Formula  Space group  Case  Theory  Remark  Result
2H-WSe2  -  Fe at an interstitial site (Fe_i), using elemental reference phases for the atomic chemical potentials  HSE06  a lower state may be missing; a hybrid suits this metal reservoir poorly; not checked against measurements  formation energy (EF = Eg/2) 2.05 eV; thermodynamically stable charge state at EF = E_VBM + Eg/2 1 e; defect formation energy of the +2 charge state for EF at the valence band edge 1.27 eV; defect formation energy of the +1 charge state for EF at the valence band edge 1.30 eV; defect formation energy of the 0 charge state for EF at the valence band edge 2.71 eV
otherwise clean Si(001)-2×1, with its top layer of Ge  -  reaction BH2* → BH* + H* (decomposition of an adsorbed fragment; the group's H moves to a surface Ge atom that is three or more bonds from its site, and its B atom bonds to a surface Ge atom that is bonded to its site) at the two atoms of one dimer (Ge-BH2 and Ge-H), 2.36 nm² cell  r²SCAN+rVV10  this method missed its lab check on barriers; the surface rearranged as it relaxed  activation energy Ea 1.67 eV; reverse activation energy 1.18 eV
a-InZnO (In:Zn = 1:3)  -  O atom (bonded to 1 In and 2 Zn; to 2 In and 2 Zn without the defect; 1.74 Å from the defect) at an O vacancy (charge +2; the missing O was bonded to 1 In and 3 Zn; nearest metals Zn at 1.7 Å, In at 2.0 Å, Zn at 2.6 Å, Zn at 3.1 Å and Zn at 3.2 Å)  r2SCAN  not checked against measurements; a learned potential made the glass; without the cell's charged background, about 0.2 eV higher per unit of positive charge; with the core hole its sign may differ  initial-state chemical shift of the O 1s binding energy from its mean in the defect-free film -0.09 eV; O 1s BE shift (initial state only, same atom, defective minus pristine) -0.03 eV
TiF4 + HN(CH3)2 → Ti(N(CH3)2)F3 + HF (protonolysis, gas phase)  -  -  ωB97M-V//ωB97X-D3(BJ)  this method missed its lab check on transition metals' reaction enthalpies  ΔH_rxn at 298 K 71.6 kJ mol⁻¹; reaction Gibbs free energy (T = 100 °C, p = 1 bar) 72.8 kJ mol⁻¹; reaction Gibbs free energy (T = 200 °C, p = 1 bar) 73.3 kJ mol⁻¹; reaction Gibbs free energy (T = 300 °C, p = 1 bar) 73.7 kJ mol⁻¹; reaction Gibbs free energy (T = 400 °C, p = 1 bar) 74.0 kJ mol⁻¹
aqueous-phase scission of the tungsten–oxygen bond in WO2(OH)-OWO2OH (a molecular model for WO3) by the H2PO4⁻ ion  -  3 additional explicit waters, etchant concentration 1 mol/L, via initial coordination of the entering group to the metal  PBE0-D3(BJ)/SMD//B3LYP-D4  this method missed its lab check; in ωB97M-V/SMD it lies below a neighboring minimum, so is no barrier from that side; includes the metal's uptake of water; the metal may hold too few waters; forms with a further bridge, which can be much lower, were left out  ΔG at 25 °C from the separated reactants to the first transition state (W–O bond formation with hydrogen transfer) -40.9 kJ mol⁻¹
beta-Ga2O3  C2/m  Nb on Ga's site, in its lowest form at each charge  r2SCAN  not checked against measurements  minimum eigenvalue of the elastic dipole tensor P(q = +2), electron chemical potential at the VBM (positive for a defect that expands the host) 4.3 eV; intermediate principal value of the elastic dipole tensor (positive = expansive) for charge state +2, Fermi level at the VBM 8.2 eV; P_max(q = +2, EF = E_VBM), largest eigenvalue of the elastic dipole tensor (positive = expansion) 8.2 eV
conversion of the adsorbates Al(CH3CH(CH2)CH3)3Cl and Ir(CO)3 into the adsorbates Al(CH3CH(CH2)CH3)2Cl and Ir(CH3CH(CH2)CH3)(CO)3 on IrAl(110) terminated by a mixed Al–Ir layer  -  -  rev-vdW-DF2  the barrier may be far too high, as the path may not begin at the reactant's lowest pose; the path may not begin at the reactant's pose  length of the breaking Al-C bond in the transition state 2.30 Å; forming C-Ir bond distance at the TS 2.65 Å; magnitude of the imaginary vibrational wavenumber at the saddle point, slab kept rigid 366 cm-1; q_ads(TS), net Bader charge -1.50 e; zero-point vibrational energy correction to the forward reaction barrier -0.07 eV
the reaction Al(N(CH3)2)3Cl* → Al(N(CH3)2)2Cl* + N(CH3)2* on Al-terminated θ-CuAl2(001)  -  -  harmonic transition-state theory on RPBE//rev-vdW-DF2  -  log10 of the forward rate constant in s⁻¹ at 200 °C 7.6; log10 of the forward rate constant in s⁻¹ at 300 °C 8.4; log10 of the forward rate constant in s⁻¹ at 400 °C 9.1; log10 kb (s⁻¹ per site, unit coverages) at 300 °C 4.0